compound & space group & method & remark & E_f [eV per atom] & observed \\
\hline
Ba3SrNb2O9 & P-3m1 & DFT (LDA) & - & -3.47 & - \\
Sr3MgO & Pm-3m & DFT (r2SCAN) & - & -1.17 & - \\
MoPd3 & I4/mmm & MACE-MPA-0 (machine-learned potential) & - & -0.05 & - \\
TiHfS3Se & P3m1 & DFT (LDA) & doubtful: it includes the strain energy of another functional's geometry & -1.56 & - \\
tetragonal Al₃Cu₃NbW & P4mm & hybrid DFT (HSE06) & - & 0.06 & - \\
trigonal Ba₃SSe₂ & P-3m1 & hybrid DFT (HSE06) & - & -2.30 & - \\
monoclinic AlInSe₂ & Cc & PBEsol+D3(BJ) & doubtful: it includes the strain energy of another functional's geometry & -0.51 & - \\
cubic RhRuFeGe & F-43m & SevenNet-0 (machine-learned potential) & - & -0.28 & - \\
tetragonal Au₂MoNb₂ & I4/mmm & DFT (PBEsol) & - & -0.18 & - \\
rhombohedral ScYSe₂ & R3m & optB86b-vdW & - & -1.77 & - \\
orthorhombic GaCuW₂ & Pmmm & PET-MAD-S 1.6 (machine-learned potential) & - & 0.31 & - \\
rhombohedral ZrSi₂N₄ & R3m & rVV10 & doubtful: it includes the strain energy of another functional's geometry & -0.86 & - \\
tetragonal MoSiSb & P4/nmm & DFT (LDA) & doubtful: it includes the strain energy of another functional's geometry & -0.20 & - \\
monoclinic SrBa₃Ge₂Te₈ & Pm & DFT (LDA) & doubtful: it includes the strain energy of another functional's geometry & -0.98 & - \\
K2AlF6 & P-3m1 & DFT (LDA) & - & -3.09 & - \\
trigonal Zr₂N & P-3m1 & rev-vdW-DF2 & - & -1.38 & - \\
monoclinic Ti₂LaCsO₆ & C2/m & DFT (PBEsol) & - & -3.02 & - \\
hexagonal SrLiSb & P-6m2 & SevenNet-l3i5 (machine-learned potential) & - & -0.87 & - \\
Ba2GaO4 & I4/mmm & SevenNet-0 (machine-learned potential) & - & -2.18 & - \\
PdTeIBr & P21/m & r2SCAN+rVV10 & doubtful: it includes the strain energy of another functional's geometry & -0.52 & - \\
cubic GaTlCs₂Cl₆ & Fm-3m & DFT (PBEsol) & - & -1.54 & - \\
rhombohedral CdAs₂PbO₆ & R3 & LAK & doubtful: it includes the strain energy of another functional's geometry & -1.27 & - \\
Ag5In & P-62m & DFT (r2SCAN) & - & -0.04 & - \\
orthorhombic CrP & Cmcm & RPA@PBEsol & doubtful: it includes the strain energy of another functional's geometry & -0.25 & CrP (Pnma): formation enthalpy -106.7 kJ/mol (298 K) \\
SrCuGe3 & I4mm & PET-OMat-S (machine-learned potential) & - & -0.33 & - \\
rhombohedral BiCu₃Mg₂ & R-3m & DFT (r2SCAN) & - & 0.04 & - \\
orthorhombic Zn₂Pd₄TiTa & Cmmm & optPBE-vdW & - & -0.45 & - \\
triclinic GaAlIn₂B₂As₆ & P1 & SCAN+rVV10 & doubtful: it includes the strain energy of another functional's geometry & -0.13 & - \\
monoclinic VSb₄ & C2/c & hybrid DFT (HSE06) & doubtful: it relaxed to a cell whose proportions differ from the given one's by over 8% & -0.18 & - \\
tetragonal Sn₂Mo & I4/mcm & PET-OMat-S (machine-learned potential) & - & 0.01 & - \\
hexagonal AgCuSr & P-6m2 & DFT (r2SCAN) & - & -0.14 & - \\
rhombohedral AgSr₂As & R-3m & PET-OMat-S (machine-learned potential) & - & -0.70 & - \\